Within CCSD(T)//ωB97X-D3(BJ), the gas-phase dissociative ionization e⁻ + AlMe(OSiH3) → Al(OSiH3) + CH3⁺ + 2 e⁻ (remark: not checked against measurements) is found to have a thermochemical threshold at 0 K of 11.14 eV. Within ωB97M-V//ωB97X-D3(BJ), the SnH(AsH3) + H⁻ channel of DEA to gaseous SnH2(AsH3) (remark: not checked against measurements) is found to have a thermochemical threshold at 0 K of 1.94 eV. the ReOCl3 + O⁻ channel of DEA to gaseous ReO2Cl3 was studied in B2GP-PLYP-D3(BJ)//ωB97X-D3(BJ) (remark: not checked against measurements), where its thermochemical threshold at 0 K equals 3.53 eV. the gas-phase dissociative ionization e⁻ + Mo(O)EtCl → MoOCl⁺ + C2H5 + 2 e⁻ was studied in r2SCAN-D4//ωB97X-D3(BJ) (remark: not checked against measurements; a ground state's spin is unsure), where its thermochemical threshold at 0 K equals 10.77 eV.